{"formula": "low-density a-InGaZnO4 (ρ = 4.75 g/cm³)", "case": "H atom (neighbours Ga at 1.63 Å (which has 3 O), In at 2.25 Å (5 O); nearest O at 2.64 and 2.67 Å) at an O vacancy holding one H (charge +1; as H on metal; the missing O was bonded to 2 Ga and 1 Zn; nearest metals Zn at 2.0 Å, Ga at 2.5 Å, Ga at 3.3 Å, In at 3.6 Å and In at 3.7 Å)", "xc": "LAK on r2SCAN geometries", "remark": "such values missed their lab check, which had only other elements; a learned potential made the glass; includes a lasting rearrangement of the glass", "C_Q (e²qQ/h) of ²H [MHz]": 0.056, "electric-field-gradient (EFG) asymmetry η": 0.35}
{"formula": "glassy In2O3", "case": "H atom (neighbours In at 1.86 Å (which has 5 O), In at 2.34 Å (5 O); nearest O at 2.67 and 2.82 Å) at an O vacancy holding one H (charge +1; as H on metal; the missing O was bonded to 3 In; nearest metals In at 2.3 Å, In at 2.7 Å, In at 2.8 Å, In at 2.8 Å and In at 3.6 Å)", "xc": "HSE06 on r2SCAN geometries", "remark": "such values missed their lab check, which had only other elements; a learned potential made the glass", "C_Q (e²qQ/h) of ²H [MHz]": 0.037, "electric-field-gradient (EFG) asymmetry η": 0.39}